Simulation summary

Au2BaO2 in I41/amd, neutral O interstitial, supercell size: 30 atoms | r²SCAN+D3(BJ) | calculated highest occupied to lowest unoccupied eigenvalue gap 0.630 eV